Calculated properties

An Os substitutional on Sn (Os_Sn) in cassiterite (SnO2) (charge +1, spin 3/2, about D2h symmetry, nucleus: Sn with 6 O at 2.05 to 2.12 Å, 3.72 Å from the atom with the most spin, mean of 4 alike) was studied in PBEsol on HSE06 geometries (remark: the isotropic part lacks core polarization), where its isotropic component of the tin-119 hyperfine tensor equals -35.6 MHz and its axial component b of the tin-119 hyperfine tensor (A∥ = A_iso + 2b) equals -1.77 MHz.